Within r²SCAN on r²SCAN+rVV10 geometries, the reaction Si-O + H2O → Si-OH + H-O of one molecule with one Si-O bond in amorphous-phase CaMgSi2O6 (local environment of one typical 1.59 Å bond: 4 O around the attacked Si, 1 Si and 2 Ca around the leaving O, whose remaining bonds make 129° and 130° with that bond) (remark: the same calculation in r2SCAN+rVV10 missed its lab check on reaction energies; a learned potential made the glass; other bonds change too; the search is unsure in glasses with a metal; the attacked bond doesn't fully break) is found to have an energy of reaction from the separated gas molecule and glass, negative when energetically favored of 0.56 eV.

The band of the rock of SiH2 bonded to Cl and Sn (one mode per cell) at the reacting site after the step SiH2Cl2(g) → SiH2Cl* + Cl* (at the two atoms of one dimer (bare Si and bare Sn)) on otherwise H-covered Si(001)-2×1 (2.4 nm² cell) was studied in r²SCAN+rVV10 (remark: not checked against measurements; this method's intensities are noisy on Si and Ge, and weak ones by twofold or more; the product may have lower forms), where its integrated IR absorption intensity per cell, polarised along the surface normal equals 0.0 km/mol.